Computed values

* WPt5Al4 (P4/mmm): r2SCAN ΔHf -0.8 eV atom⁻¹
* AgAuSn (F-43m): SevenNet-0 (machine-learned potential) ΔHf -0.1 eV atom⁻¹
* Hf2Ti2Ru (R-3m): WC ΔHf -0.4 eV atom⁻¹
* CdZnIn4O8 (R3m): MACE-MPA-0 (machine-learned potential) ΔHf -1.6 eV atom⁻¹
* Heusler MnFe2Ga: rSCAN (remark: not the ground state; doubtful: it includes the strain energy of another functional's geometry) ΔHf 0.0 eV atom⁻¹
* Hf2RuN3 (Immm): PBEsol ΔHf -1.1 eV atom⁻¹
* InGa2BAs4 (Pm): WC (remark: doubtful: it includes the strain energy of another functional's geometry) ΔHf -0.1 eV atom⁻¹
* BaPtCdSn2 (Imm2): MACE-MPA-0 (machine-learned potential) ΔHf -0.6 eV atom⁻¹
* InGaY4Sb6 (Cm): MS0 (remark: doubtful: it includes the strain energy of another functional's geometry) ΔHf -0.6 eV atom⁻¹
* Cs2CaMgF6 (Fm-3m): PET-MAD-S 1.6 (machine-learned potential) ΔHf -3.6 eV atom⁻¹
* GaIn4N5 (I-4m2): PET-MAD-S 1.6 (machine-learned potential) ΔHf -0.2 eV atom⁻¹
* A15 V3Ge (Pm-3n): TM ΔHf -0.4 eV atom⁻¹; vs experiment: formation enthalpy = -141.2 kJ/mol, or -0.3659 eV/atom (cubic, 298 K)